| Compound | Case | Theory | Remark | Result |
|---|---|---|---|---|
| amorphous In-Zn-O with In:Zn = 5:1 | O atom (bonded to 4 In; 3.86 Å from the defect) at interstitial H (charge +1; as a hydroxyl; nearest metals Zn at 2.4 Å, In at 2.6 Å, Zn at 2.7 Å, In at 2.7 Å and In at 2.8 Å) | HSE06 on r2SCAN geometries | such values missed their lab check; a learned potential made the glass | ¹⁷O quadrupole coupling C_Q (eQV_zz/h) 1.18 MHz |
| amorphous In-Ga-Zn oxide (In:Ga:Zn = 3:2:1) | O atom (bonded to 2 In and 2 Ga; 2.59 Å from the defect) at an O vacancy holding one H (charge +1; as H on metal; the missing O was bonded to 2 In, 1 Ga and 1 Zn; nearest metals Ga at 1.8 Å, Zn at 2.1 Å, In at 2.2 Å, In at 2.5 Å and In at 3.4 Å) | r²SCAN | such values missed their lab check; a learned potential made the glass | ¹⁷O quadrupole coupling C_Q (eQV_zz/h) -1.97 MHz; quadrupolar asymmetry 0.71 |
| a-In–Ga–Zn–O with cation ratio In:Ga:Zn = 2:1:3 | O atom (bonded to 3 In and 1 Zn; 3.78 Å from the defect) at interstitial H (charge -1; as a hydroxyl; nearest metals Zn at 2.3 Å, Zn at 2.3 Å, Zn at 2.5 Å, Zn at 2.6 Å and Zn at 2.8 Å) | LAK on r2SCAN geometries | such values missed their lab check; a learned potential made the glass; metals trap two of the electrons, and in HSE06 such forms are almost never as stable as charge +1; includes a lasting rearrangement of the glass | ¹⁷O quadrupole coupling C_Q (eQV_zz/h) -2.19 MHz |
| a-In–Ga–Zn–O with cation ratio In:Ga:Zn = 2:3:1 | O atom (bonded to 2 Ga and 1 Zn; 3.13 Å from the defect) at interstitial H (charge -1; as a hydroxyl; nearest metals Zn at 2.3 Å, Ga at 2.5 Å, In at 2.7 Å, In at 3.0 Å and Ga at 3.1 Å) | LAK on r2SCAN geometries | such values missed their lab check; a learned potential made the glass; it may ionize in a larger cell; metals trap two of the electrons, and in HSE06 such forms are almost never as stable as charge +1; includes a lasting rearrangement of the glass | ¹⁷O quadrupole coupling C_Q (eQV_zz/h) 5.31 MHz |
| a-InGaZnO4 obtained at a quenching rate of 3 K ps⁻¹ | O atom (bonded to 1 In, 1 Ga and 1 Zn; 2.60 Å from the defect) at an O vacancy holding one H (charge +1; as H on metal; the missing O was bonded to 1 In, 1 Ga and 1 Zn; nearest metals Zn at 1.8 Å, In at 2.0 Å, Ga at 2.5 Å, Ga at 3.3 Å and In at 3.7 Å) | r²SCAN | such values missed their lab check; a learned potential made the glass | ¹⁷O quadrupole coupling C_Q (eQV_zz/h) 3.51 MHz; quadrupolar asymmetry 0.69 |
| amorphous In-Zn-O with In:Zn = 1:3 | O atom (bonded to 1 In and 3 Zn; 3.03 Å from the defect) at interstitial H (charge -1; as H on metal; nearest metals Zn at 1.6 Å, Zn at 2.4 Å, Zn at 2.4 Å, Zn at 2.7 Å and Zn at 3.2 Å) | LAK on r2SCAN geometries | such values missed their lab check; a learned potential made the glass; usually not the lowest form at this charge; includes a lasting rearrangement of the glass | ¹⁷O quadrupole coupling C_Q (eQV_zz/h) 1.35 MHz |
| glassy Ga2O3 | O atom (bonded to 3 Ga; 3.43 Å from the defect) at an O vacancy holding two H (charge +2; as one H on metal and a hydroxyl; the missing O was bonded to 3 Ga; nearest metals Ga at 1.7 Å, Ga at 2.1 Å, Ga at 2.9 Å, Ga at 3.3 Å and Ga at 3.4 Å) | HSE06 on r2SCAN geometries | such values missed their lab check; a learned potential made the glass | ¹⁷O quadrupole coupling C_Q (eQV_zz/h) 6.13 MHz |
| a-In–Ga–Zn–O with cation ratio In:Ga:Zn = 4:1:1 | O atom (bonded to 2 In and 1 Ga; 3.92 Å from the defect) at an O vacancy (charge 0; the missing O was bonded to 4 In; nearest metals In at 1.8 Å, In at 2.0 Å, In at 2.4 Å, In at 2.7 Å and In at 3.6 Å) | r²SCAN | such values missed their lab check; a learned potential made the glass; it may ionize in a larger cell | ¹⁷O quadrupole coupling C_Q (eQV_zz/h) 3.74 MHz; quadrupolar asymmetry 0.53 |
| amorphous Ga-Zn-O with Ga:Zn = 5:1 | O atom (bonded to 3 Ga and 1 Zn; 3.28 Å from the defect) at interstitial H (charge -1; as H on metal; nearest metals Ga at 1.6 Å, Zn at 2.0 Å, Ga at 3.1 Å, Zn at 3.1 Å and Zn at 3.2 Å) | LAK on r2SCAN geometries | such values missed their lab check; a learned potential made the glass; usually not the lowest form at this charge; includes a lasting rearrangement of the glass; the sign means little, as η is near 1 | ¹⁷O quadrupole coupling C_Q (eQV_zz/h) 2.79 MHz |
| amorphous In-Ga oxide (In:Ga = 1:1) | O atom (bonded to 2 In and 1 Ga; 3.81 Å from the defect) at interstitial H (charge -1; as H on metal; nearest metals In at 1.8 Å, In at 2.1 Å, In at 3.1 Å, Ga at 3.3 Å and Ga at 3.3 Å) | r²SCAN | such values missed their lab check; a learned potential made the glass; usually not the lowest form at this charge; includes a lasting rearrangement of the glass | ¹⁷O quadrupole coupling C_Q (eQV_zz/h) 5.39 MHz; quadrupolar asymmetry 0.23 |
| amorphous In-Ga-O with In:Ga = 1:5 | O atom (bonded to 1 In and 3 Ga; to 1 In and 2 Ga without the defect; 3.21 Å from the defect) at an O vacancy (charge +2; the missing O was bonded to 3 Ga; nearest metals Ga at 1.6 Å, Ga at 2.4 Å, Ga at 3.1 Å, In at 3.3 Å and Ga at 3.6 Å) | r²SCAN | such values missed their lab check; a learned potential made the glass; includes a lasting rearrangement of the glass | ¹⁷O quadrupole coupling C_Q (eQV_zz/h) 2.61 MHz; quadrupolar asymmetry 0.68 |
| amorphous In-Ga-O with In:Ga = 2:1 | O atom (of a hydroxyl; neighbours In at 2.11 Å (which has 6 O), In at 2.14 Å (6 O), In at 2.35 Å (6 O); H at 0.975 Å; 0.97 Å from the defect) at interstitial H (charge -1; as a hydroxyl; nearest metals In at 2.4 Å, In at 2.5 Å, In at 2.5 Å, In at 2.6 Å and Ga at 3.0 Å) | LAK on r2SCAN geometries | such values missed their lab check; a learned potential made the glass; metals trap two of the electrons, and in HSE06 such forms are almost never as stable as charge +1; includes a lasting rearrangement of the glass | ¹⁷O quadrupole coupling C_Q (eQV_zz/h) -5.66 MHz; quadrupolar asymmetry 0.28 |
| amorphous Ga-Zn-O with Ga:Zn = 2:1 | O atom (bonded to 3 Ga and 1 Zn; to 2 Ga and 1 Zn without the defect; 3.05 Å from the defect) at an O vacancy (charge 0; the missing O was bonded to 2 Ga and 1 Zn; nearest metals Ga at 1.4 Å, Zn at 1.7 Å, Ga at 1.8 Å, Zn at 3.3 Å and Ga at 3.5 Å) | r²SCAN | such values missed their lab check; a learned potential made the glass | ¹⁷O quadrupole coupling C_Q (eQV_zz/h) 2.51 MHz; quadrupolar asymmetry 0.56 |
| a-In–Ga–Zn–O with cation ratio In:Ga:Zn = 3:1:1 | O atom (bonded to 3 In; 3.46 Å from the defect) at an O vacancy (charge +2; the missing O was bonded to 3 In and 1 Zn; nearest metals In at 2.5 Å, In at 2.6 Å, Zn at 2.7 Å, In at 2.9 Å and In at 3.4 Å) | r²SCAN | such values missed their lab check; a learned potential made the glass | ¹⁷O quadrupole coupling C_Q (eQV_zz/h) 6.26 MHz; quadrupolar asymmetry 0.26 |
| amorphous Ga-Zn-O with Ga:Zn = 1:1 | O atom (bonded to 2 Ga and 1 Zn at 1.85 to 2.07 Å), quenched structure 3, no defects | r²SCAN | such values missed their lab check; a learned potential made the glass | ¹⁷O quadrupole coupling C_Q (eQV_zz/h) 4.69 MHz; quadrupolar asymmetry 0.69 |
| a-In–Ga–Zn–O with cation ratio In:Ga:Zn = 10:1:1 | O atom (bonded to 3 In; 3.05 Å from the defect) at an O vacancy holding one H (charge -1; as H on metal; the missing O was bonded to 3 In and 1 Ga; nearest metals In at 1.8 Å, Ga at 1.9 Å, In at 2.4 Å, In at 2.8 Å and In at 3.4 Å) | HSE06 on r2SCAN geometries | such values missed their lab check; a learned potential made the glass; it may ionize in a larger cell; metals trap two of the electrons, and in HSE06 such forms are almost never as stable as charge +1 | ¹⁷O quadrupole coupling C_Q (eQV_zz/h) 4.63 MHz |
| glassy In2O3 | O atom (bonded to 3 In; 3.54 Å from the defect) at an O vacancy (charge 0; the missing O was bonded to 4 In; nearest metals In at 1.8 Å, In at 1.9 Å, In at 2.2 Å, In at 2.9 Å and In at 3.5 Å) | LAK on r2SCAN geometries | such values missed their lab check; a learned potential made the glass; it may ionize in a larger cell | ¹⁷O quadrupole coupling C_Q (eQV_zz/h) 4.77 MHz |
| amorphous In-Zn-O with In:Zn = 1:2 | O atom (bonded to 2 In and 2 Zn; 3.31 Å from the defect) at an O vacancy (charge 0; the missing O was bonded to 2 In and 1 Zn; nearest metals In at 1.6 Å, Zn at 1.6 Å, In at 2.1 Å, Zn at 2.9 Å and Zn at 3.2 Å) | HSE06 on r2SCAN geometries | such values missed their lab check; a learned potential made the glass; the sign means little, as η is near 1 | ¹⁷O quadrupole coupling C_Q (eQV_zz/h) -2.61 MHz |
| a-In–Ga–Zn–O with cation ratio In:Ga:Zn = 1:3:6 | O atom (bonded to 2 Ga and 1 Zn; 3.90 Å from the defect) at interstitial H (charge -1; as H on metal; nearest metals In at 1.8 Å, Zn at 1.9 Å, Zn at 2.5 Å, Zn at 3.0 Å and Zn at 3.0 Å) | LAK on r2SCAN geometries | such values missed their lab check; a learned potential made the glass; usually not the lowest form at this charge | ¹⁷O quadrupole coupling C_Q (eQV_zz/h) 4.45 MHz |
| a-In–Ga–Zn–O with cation ratio In:Ga:Zn = 5:1:6 | O atom (bonded to 2 In and 1 Zn; 3.93 Å from the defect) at an O vacancy holding two H (charge 0; as two H on metals; the missing O was bonded to 4 Zn; nearest metals Zn at 1.9 Å, Zn at 1.9 Å, Zn at 1.9 Å, Zn at 2.2 Å and Ga at 3.5 Å) | LAK on r2SCAN geometries | such values missed their lab check; a learned potential made the glass | ¹⁷O quadrupole coupling C_Q (eQV_zz/h) 3.85 MHz |
| a-In–Ga–Zn–O with cation ratio In:Ga:Zn = 2:1:2 | O atom (bonded to 2 In and 2 Zn; 2.63 Å from the defect) at an O vacancy holding two H (charge 0; as two H on metals; the missing O was bonded to 2 In and 1 Zn; nearest metals Zn at 2.0 Å, In at 2.1 Å, Zn at 2.9 Å, In at 3.1 Å and Zn at 3.4 Å) | r²SCAN | such values missed their lab check; a learned potential made the glass; includes a lasting rearrangement of the glass | ¹⁷O quadrupole coupling C_Q (eQV_zz/h) 1.45 MHz; quadrupolar asymmetry 0.56 |
| amorphous In-Ga oxide (In:Ga = 1:2) | O atom (bonded to 2 In and 1 Ga at 1.83 to 2.20 Å), defect-free, quenched sample 3 | r²SCAN | such values missed their lab check; a learned potential made the glass | ¹⁷O quadrupole coupling C_Q (eQV_zz/h) 5.23 MHz; quadrupolar asymmetry 0.23 |
| amorphous Ga-Zn-O with Ga:Zn = 1:5 | O atom (bonded to 4 Zn; 3.10 Å from the defect) at an O vacancy holding two H (charge +2; as one H on metal and a hydroxyl; the missing O was bonded to 4 Zn; nearest metals Zn at 1.9 Å, Zn at 1.9 Å, Zn at 2.3 Å, Zn at 2.9 Å and Zn at 3.1 Å) | r²SCAN | such values missed their lab check; a learned potential made the glass | ¹⁷O quadrupole coupling C_Q (eQV_zz/h) 2.84 MHz; quadrupolar asymmetry 0.67 |
| amorphous In-Ga oxide (In:Ga = 3:1) | O atom (bonded to 3 In and 1 Ga; 3.00 Å from the defect) at an O vacancy (charge +2; the missing O was bonded to 4 In; nearest metals In at 2.5 Å, In at 2.6 Å, In at 2.7 Å, In at 2.8 Å and Ga at 2.9 Å) | r²SCAN | such values missed their lab check; a learned potential made the glass | ¹⁷O quadrupole coupling C_Q (eQV_zz/h) 1.44 MHz; quadrupolar asymmetry 0.64 |